We ran r²SCAN+SOC on Zn replacing In in InCuPdRh (space group No. 216) (25% Zn-doped) (remark: doubtful) and found that its near-Fermi-level density of states (DOS, window half-width ≈ 0.4 eV) is 0.488 states/eV per atom.
We ran vdW-DF-cx on a neutral Se self-interstitial in MoTiW2Se8 (space group No. 25) (cell size N_atoms = 24) (remark: doubtful: the cells may differ in a second way, such as a distortion that only some of them made, so their differences needn't come from the stated change) and found that its near-Fermi-level density of states (DOS, window half-width ≈ 0.4 eV) is 0.351 states/eV per atom.